Li2In(HPO4)(PO4) (space group P21) was studied in HSE06, where its theoretical energy band gap equals 6.1 eV.
KNp(AsO4)2 (space group C2/m) was studied in HSE06, where its theoretical energy band gap equals 3.0 eV.
Cs2TiF7 (space group C2/c, monoclinic) was studied in r2SCAN, where its theoretical energy band gap equals 1.1 eV.
Y4NSeS2 (space group P2/m) was studied in r2SCAN, where its theoretical energy band gap equals 0.0 eV.
MnScInS3 (space group Cmcm, orthorhombic) was studied in HSE06, where its theoretical energy band gap equals 1.6 eV.
Ag6(BO4)(SO4) (space group I4_1/amd, tetragonal) was studied in r2SCAN, where its theoretical energy band gap equals 0.0 eV.
Within HSE06, C16H14O4 (space group P-1) is found to have a theoretical energy band gap of 2.8 eV.
C10H8Br2CdN2 (space group C2/c, monoclinic) was studied in HSE06, where its theoretical energy band gap equals 3.6 eV.